Task: estimate the rev-vdW-DF2 result for an ordered monolayer of the sulfonic acid C12H26O3S (R-SO3H → RSO3* + H*, R = dodecyl, H* on a surface anion) on bare AlN(10-10) (4.32 molecules per nm², 2 per cell).
Answer: number of gauche defects in the tails 0 per cell, average number of bonds between adsorbate and surface, N_b 1.5 per molecule and average length of the bonds between the molecule's oxygen and surface aluminum 1.85 Å

Q: What does binary-encounter-Bethe (BEB) theory on G0W0 levels//ωB97X-D3(BJ) give for gaseous Ir(Me-amd)(cod) (name: (1,5-cyclooctadiene)(N,N'-dimethylacetamidinato)iridium) (remark: not checked against measurements)?
A: The peak electron-impact TICS is 48.1 Å² and the electron energy at the ionization cross section maximum is 70 eV.

Q: What does RPBE//rev-vdW-DF2 give for the elementary step N₂H₄* → NH₂NH* + H* on C₆H₆-covered Mo(110) with 1.7 preadsorbed C₆H₆ per nm² (A = 1.75 nm²) (remark: not checked against measurements)?
A: The reaction energy with each species adsorbed separately is -1.11 eV.

Q: What does r2SCAN+rVV10 give for the band of the symmetric Si-C stretch of CH3 bonded to Si (mixed with the symmetric Si-O stretch of O bonded to two Si; motion of the slab's own bonds; one mode per cell) at the reacting site after the step O-H* + SiMe3(NC4H8) → O-SiMe2(NC4H8)* + CH4 on OH-terminated α-cristobalite SiO₂(101) with 4.9 single Si-OH groups per nm² (simulation cell of 1.6 nm²) (remark: such values missed their lab check in r2SCAN+rVV10; the product may have lower forms; less sure, as it couples to atoms that were held)?
A: The ω_harm is 639 1/cm.

Task: estimate the DD-RSH-CAM result for Coᵢ in cubic scandium(III) oxide (Ia-3) (remark: a lower state may be missing; less sure for a partly filled d or f shell; a charge may not be stable; the host's gap may be too wide; this method missed its lab check).
Answer: donor level (+/0) above E_v 6.74 eV, donor level (+/0) below E_c 0.54 eV, acceptor level (0/-) above E_v 6.97 eV, acceptor level (0/-) below E_c 0.31 eV, double acceptor level (-/2-) above E_v 7.02 eV and double acceptor level (-/2-) below E_c 0.26 eV

Task: estimate the harmonic transition-state theory on r2SCAN+rVV10//rev-vdW-DF2 result for the reaction Ti(NH2)CpCl3* → Ti(HCl)Cp(NH)Cl2* on N/Ti-terminated TiN(100) (remark: the same calculation in rev-vdW-DF2 missed its lab check on barriers; a bond is so stretched that an adsorbate may be little more than its pieces; no saddle, and the path may rise further).
Answer: log10(k_rev/s⁻¹) at 300 °C 6.4

Q: What does ωB97M-V//r2SCAN+rVV10 give for the ligand transfer F* + Zn(CH3)2 → CH3* + ZnF(CH3), which hands CH3 to a top In atom (originally bonded to 3 O and 3 F) on fluorinated bixbyite In2O3(111), with 3.4 F per nm² (1.78 nm² cell) (remark: r2SCAN+rVV10 missed its lab check on barriers; a higher saddle may lie on the way; the barrier may be largely the molecule's release from another site; the reagent may bind far more strongly at the surface's O)?
A: The E(TS) − E(adsorbed state) is 1.10 eV and the max_(i<j) (E_j − E_i) along the reaction path, including desorption is 1.74 eV.

Q: What does r2SCAN molecular dynamics give for one impact of a neutral 50 eV Ar atom on Si(100)-(2×1), with one Br on each dimer atom (incident along the normal, on a line that passes 0.93 Å from Br 2.1 Å above the top and 0.70 Å from Si at the top, slab at 0 K, depths below the host's highest atom, negative above it) (remark: one trajectory, not a mean)?
A: The E_kin,slab(t = 297.1 fs) is 10.58 eV and the E_kin,slab(t = 549.1 fs) is 9.72 eV.

Task: estimate the DFT (r2SCAN) result for a Ga atom (with a share of the trapped electrons; neighbours O at 1.90, 1.90 and 1.94 Å; nearest metal Ga at 2.66 Å; 1.47 Å from the defect) at an O vacancy (charge 0; the missing O was bonded to 1 In and 2 Ga; nearest metals Ga at 1.5 Å, Ga at 1.7 Å, In at 2.2 Å, Ga at 3.5 Å and Ga at 3.6 Å) in amorphous In-Ga oxide (In:Ga = 1:5) (remark: such values missed their lab check; a learned potential made the glass).
Answer: C_Q (e²qQ/h) of ⁷¹Ga -19.8 MHz and quadrupolar asymmetry 0.59

Task: estimate the HSE06 on r2SCAN+rVV10 geometries result for C-doped Pca2₁ Hf₀.₅Zr₀.₅O₂ with C substituting on 3.12% of the anion sublattice and compensating O vacancies on 3.12% of O sites (stress-free boundary conditions, one quasirandom Hf₁₆Zr₁₆C₂O₆₀ simulation cell, whole-cell polarization switching that swaps polar and spacer layers).
Answer: calculated E_gap (at the transition state) 3.31 eV

Q: What does DFT (r2SCAN) give for scandium trialuminide (Pm-3m) (L1_2 structure, equibiaxial tension in the (111) plane with equal in-plane strains, free along the normal) (remark: past the first instability in r2SCAN)?
A: The out-of-plane strain at 24% biaxial strain is -9.9 % and the out-of-plane strain at 26% biaxial strain is -11.1 %.

Q: What does HSE06 (partly with r2SCAN force constants) + T-matrix and Boltzmann transport give for Pb on Si's site in β-Si3N4 (P63/m) (neutral, averaged over directions) (remark: the same calculation in r2SCAN missed its lab check; this method makes the pure crystal's conductivity far too high; a defect's relative effect may be much too large)?
A: The n_defect for a 10% reduction in κ_L at 300 K is 1.3e+18 cm^-3 and the n_defect for a 50% reduction in κ_L at 300 K is 2.5e+19 cm^-3.

Task: estimate the HISS result for a regular Si-O bond near the HfO₂/Si(001) interface (0.1 Å into the Si from interface 2, the lower (001) face of Si against HfO2, total charge 0, reaction: Si-O + H2 → Si-H + H-O) (remark: one path at one site in one model; the products have a lower arrangement; not checked against measurements).
Answer: back-reaction barrier, E_b,rev 0.83 eV and reaction energy ΔE_r (E_FS − E_IS) 1.67 eV

Task: estimate the ωB97X-D3(BJ) result for gaseous CoCp(PMe3)⁻ (doublet, anion of: (cyclopentadienyl)(trimethylphosphine)cobalt) (remark: more diffuse functions might bind the anion more; the ion is at best metastable).
Answer: Hirshfeld charge on Co -0.20 e, Hirshfeld charge on the Cp ligand -0.56 e, Hirshfeld charge of the P(CH3)3 ligand -0.25 e, Co Hirshfeld spin population 1.15, Hirshfeld ρ_spin(Cp) 0.01 and Hirshfeld spin population on the PMe3 ligand -0.15

Q: What does hybrid DFT (HSE06) give for As on N's site next to Fe on Ga's site in wurtzite GaN (P63mc) (charge -1, spin 2, about C1 symmetry, nucleus: N with 4 Ga at 1.95 to 1.98 Å, 2.69 Å from the atom with the most spin)?
A: The ¹⁴N isotropic hyperfine coupling constant is 4.65 MHz, the ¹⁴N anisotropic hyperfine constant b (A∥ = a + 2b) is 0.47 MHz, the C_Q(¹⁴N) is -0.17 MHz, the η_EFG is 0.79, the spin-up minus spin-down electron count in the atom's Voronoi cell is 0.032 electrons and the N_s↑ − N_s↓ in the atom's PAW sphere is 0.006 electrons.

Q: What does DFT (r2SCAN) give for lanthanum(III) oxide (P-3m1) (A-type phase, stretched along [2-1-10] under uniaxial stress) (remark: past the first instability in r2SCAN)?
A: The smallest Christoffel matrix eigenvalue ρv² over all directions at 7.5% tensile strain is 10.8 GPa, the smallest Christoffel matrix eigenvalue ρv² over all directions at 10% tensile strain is 8.4 GPa, the smallest Christoffel matrix eigenvalue ρv² over all directions at 15% tensile strain is 4.0 GPa and the smallest Christoffel matrix eigenvalue ρv² over all directions at 25% tensile strain is -3.8 GPa.

Task: estimate the HSE06 on r2SCAN geometries result for Be-doped BP (F-43m, 6.7×10²⁰ cm⁻³, 1.56% of B sites substituted) (without spin-orbit coupling, periodic arrangement of neutral dopant atoms, undoped bulk r2SCAN cell dimensions) (remark: not checked against measurements).
Answer: hole–dopant scattering potential (rms matrix element × cell volume) for states 0.60 Å⁻¹ apart and 0.33 eV from the band edge 30 eV Å³

Q: What does transition-state theory with Eckart tunneling on ωB97M-V//ωB97X-D3(BJ) give for the gas-phase oxidative addition of HF to RhCl₃ to form RhHCl₃F (remark: this method missed its lab check on rates; a ground state's spin is unsure; part of the path wasn't followed, so the barrier may be higher; needs a change of spin, so may be far slower; may be far slower at low pressure; a path in another spin may be far faster)?
A: The base-10 logarithm of the bimolecular rate constant in cm³ molecule⁻¹ s⁻¹ for the triplet path at 100 °C in the high-pressure limit is -38.7, the base-10 logarithm of the bimolecular rate constant in cm³ molecule⁻¹ s⁻¹ for the triplet path at 200 °C in the high-pressure limit is -33.0, the base-10 logarithm of the bimolecular rate constant in cm³ molecule⁻¹ s⁻¹ for the triplet path at 300 °C in the high-pressure limit is -29.3 and the base-10 logarithm of the bimolecular rate constant in cm³ molecule⁻¹ s⁻¹ for the triplet path at 400 °C in the high-pressure limit is -26.7.

Q: What does DFT (r2SCAN) give for an O atom (bonded to 1 In, 2 Ga and 1 Zn; to 1 In and 2 Ga without the defect; 3.09 Å from the defect) at an O vacancy with one H 2.2 Å away (charge -1; as H on metal; the missing O was bonded to 3 Ga; the metals nearest to the vacant site are Ga at 1.6 Å, Ga at 1.6 Å, Ga at 2.5 Å, Ga at 3.2 Å and Ga at 3.3 Å) in amorphous indium gallium zinc oxide with an atomic ratio of In:Ga:Zn = 1:3:2 (remark: not checked against measurements; a learned potential made the glass; metals trap two of the electrons, and in HSE06 such forms are almost never as stable as charge +1; without the cell's charged background, about 0.2 eV higher per unit of positive charge; with the core hole its sign may differ)?
A: The initial-state ΔBE(O 1s) vs. the O mean in the defect-free film is 0.34 eV and the initial-state contribution to the O 1s binding energy shift, referenced to the same atom with no defect present is -0.11 eV.

Q: What does r2SCAN+rVV10 give for the (V_O + H) complex near the interface of an amorphous Al₂O₃ layer on SnO(001) (z = 1.1 Å into amorphous Al₂O₃, with z = 0 at interface 1) (remark: one site in one model; one charge is only metastable; a nearby site is lower; a lower state of another sort isn't counted; the same calculation in HSE06 missed its lab check)?
A: The +1/0 trap level above the SnO valence band edge is 1.02 eV and the +1/-1 trap level above the SnO valence band edge is 0.72 eV.

Task: estimate the rev-vdW-DF2 result for the formation of IrCl(CO)₂* and CO* from IrCl(CO)₃* on iridium (111) precovered with C₂H₅ at an areal density of 3.9 × 10¹⁴ cm⁻² (A = 1.03 nm²) (remark: the layer rearranges into a higher form than its reference, and a lower one may exist).
Answer: length of the breaking Ir-C bond in the transition state 2.69 Å, absolute value of the transition-state imaginary frequency, frozen slab 127 1/cm, net Bader charge of the adsorbate at the transition state -0.65 e and ZPE correction to the forward barrier -0.02 eV

Task: estimate the LAK on r2SCAN geometries result for an O atom (bonded to 1 In and 2 Ga; 2.59 Å from the defect) at an O vacancy holding two H (charge +2; as one H on metal and a hydroxyl; the missing O was bonded to 1 In and 2 Ga; nearest metals Ga at 1.8 Å, In at 2.2 Å, Ga at 2.5 Å, Ga at 3.4 Å and Ga at 3.8 Å) in amorphous In-Ga-Zn oxide (In:Ga:Zn = 2:3:1) (remark: such values missed their lab check; a learned potential made the glass).
Answer: C_Q(¹⁷O) 3.89 MHz

Task: estimate the r2SCAN+rVV10 on rescaled r2SCAN geometries result for Iᵢ in titanium monocarbide (Fm-3m) (I pushes one C aside and takes its lattice position, I2 atmosphere at 1 bar, barring compound formation) (remark: not checked against measurements; the small cell strains the interstitial, raising its energy).
Answer: base-10 logarithm of the solid solubility of iodine at 100 °C in atoms per matrix atom -135.0, base-10 logarithm of the solid solubility of iodine at 400 °C in atoms per matrix atom -76.8 and base-10 logarithm of the solid solubility of iodine at 800 °C in atoms per matrix atom -49.7

Q: What does r2SCAN-D4//ωB97X-D3(BJ) give for the reactant complex of the gas-phase ligand exchange Ti(N(CH3)2)3Cp + AlCl3 → Ti(N(CH3)2)3Cl + AlCpCl2 (S = 0) (remark: not checked against measurements)?
A: The H(298 K) − ΣH(free reactants, 298 K) is -166.0 kJ mol⁻¹.